{"compound": "distorted cubic TaN(100), bare, with adsorbed Si2H6", "system": "coverage 0.65 per nm², reacted: split into 2 × SiH3 (on Ta), 1 Si-Si bond opened", "method": "vdW-DF2", "remark": "the same calculation in r2SCAN+rVV10 missed its lab check; the clean slab has a lower form in this method; the thin slab distorts; the surface is metastable, as it has a lower form; other products may be lower", "reactive adsorption energy from the gas (negative if exothermic) [eV]": -1.78}
{"compound": "gas-phase reaction AsMe2Cl → AsMe2 + Cl", "method": "a collision-limit estimate on ωB97M-V//PBE0-D3(BJ)", "remark": "not checked against measurements", "log10 of an upper bound on the high-pressure rate constant in s⁻¹ (200 °C)": -20.5, "log10 of an upper bound on the high-pressure rate constant in s⁻¹ (300 °C)": -14.1, "log10 of an upper bound on the high-pressure rate constant in s⁻¹ (400 °C)": -9.5}
{"compound": "gas-phase dissociative ionization e⁻ + AlH2Et → AlH2 + C2H5⁺ + 2 e⁻", "method": "ωB97M-V//ωB97X-D3(BJ)", "remark": "not checked against measurements", "thermochemical threshold energy at 0 K [eV]": 11.32}
{"compound": "amorphous HfO2 surface bearing 6.7 OH groups per nm²", "system": "bis(cyclopentadienyl)dimethylhafnium adsorbed on a full inhibitor layer of aniline (bound by aniline + OH* → C6H6N* + H2O; 4.2 per nm²), 1.19 nm² cell", "method": "transition-state theory on ωB97M-V//r2SCAN+rVV10", "remark": "not checked against measurements; one patch of a glass that a learned potential made; with estimated vibrations", "Arrhenius activation energy of molecular desorption (250 °C) [eV]": 0.69, "log10 of the rate constant of molecular desorption in s⁻¹ (150 °C)": 9.5, "log10 of the rate constant of molecular desorption in s⁻¹ (250 °C)": 11.1, "log10 of the rate constant of molecular desorption in s⁻¹ (350 °C)": 12.2}
{"compound": "Ru(PF2)2(PF3) adsorbed on Ru(0001)", "method": "RPBE//rev-vdW-DF2", "remark": "the same calculation in rev-vdW-DF2 missed its lab check; a ligand is bound by another atom than usual", "formation energy (against Ru(s), HF(g), PH3(g) and H2(g)) [eV]": -5.04}
{"compound": "N dangling bond (backed by two Si and one Ga) near the interface of Si3N4 on the polar faces of Al0.25Ga0.75N", "system": "1.1 Å into the amorphous Si3N4 from interface 1, the metal face, (0001), of Al0.25Ga0.75N against Si3N4, total charge 0, reaction: N-H + H′2 → N-H′ + HH′", "method": "r²SCAN", "remark": "one path at one site in one model; an end point may not be fully relaxed; more than one step, with one saddle converged; the path dips below its start; only H's modes are counted; not checked against measurements", "zero-point correction to the forward barrier (with hydrogen) [eV]": -0.096, "zero-point correction to the forward barrier (with deuterium) [eV]": -0.068, "zero-point correction to the reverse barrier (with hydrogen) [eV]": -0.076, "zero-point correction to the reverse barrier (with deuterium) [eV]": -0.054, "zero-point correction to the reaction energy (with hydrogen) [eV]": -0.021, "zero-point correction to the reaction energy (with deuterium) [eV]": -0.015}
{"compound": "amorphous MoO3 with 4.1 OH per nm² (a model of molybdenum's native oxide)", "system": "reaction O-H* + Hf(MeCp)2Me(OMe) → O-Hf(MeCp)2(OMe)* + CH4 (Hf(MeCp)2Me(OMe) = methoxo(methyl)bis(methylcyclopentadienyl)hafnium), 1.46 nm² cell", "method": "optB88-vdW//r2SCAN+rVV10", "remark": "r2SCAN+rVV10 missed its lab check on barriers; a lower, reacted state exists; an electron probably moves on adsorption; from a constrained structure, not a true saddle; one patch of a glass that a learned potential made", "activation barrier (from the adsorbed state) [eV]": 0.78}
{"compound": "amorphous In-Ga-Zn-O (In:Ga:Zn = 1:1:2)", "system": "In atom (bonded to 5 O and 1 H; to 6 O without the defect; 1.88 Å from the defect) at interstitial H (charge -1; as H on metal; nearest metals Ga at 1.7 Å, In at 1.9 Å, Zn at 2.7 Å, In at 3.1 Å and Zn at 3.2 Å)", "method": "r²SCAN", "remark": "such values missed their lab check, which had only other elements; a learned potential made the glass; usually not the lowest form at this charge", "quadrupole coupling C_Q of ¹¹⁵In [MHz]": -215, "field-gradient asymmetry η": 0.48}